Simulation summary

With r2SCAN+U, we obtain for CuCmO2 [R-3m, rhombohedral] (temperature: 300, grain: 50) a share of the heat-carrying phonons' scattering that is by four-phonon collisions at 300 K by the Boltzmann equation in r2SCAN+U of 17.4 %, a free path beyond which half of the heat is carried at 300 K by the Boltzmann equation in r2SCAN+U of 11.9 nm and a share of the lattice thermal conductivity in r2SCAN+U at 300 K that is left in grains of 50 nm of 69 %.

Calculations on RhWO4 [Cmmm, orthorhombic] (temperature: 300) with r2SCAN+U yield a share of the heat-carrying phonons' scattering that is by four-phonon collisions at 300 K by the Boltzmann equation in r2SCAN+U of 6.0 % and a free path beyond which half of the heat is carried at 300 K by the Boltzmann equation in r2SCAN+U of 63.2 nm.

With r2SCAN+U, we obtain for RhIr2V3O12 [Imm2] (temperature: 300, grain: 50) a share of the heat-carrying phonons' scattering that is by four-phonon collisions at 300 K by the Boltzmann equation in r2SCAN+U of 3.2 % and a free path beyond which half of the heat is carried at 300 K by the Boltzmann equation in r2SCAN+U of 255.1 nm.

With r2SCAN+U, we obtain for Cs3NiO3 [P-1] (temperature: 300) a share of the heat-carrying phonons' scattering that is by four-phonon collisions at 300 K by the Boltzmann equation in r2SCAN+U of 22.1 % and a free path beyond which half of the heat is carried at 300 K by the Boltzmann equation in r2SCAN+U of 5.8 nm.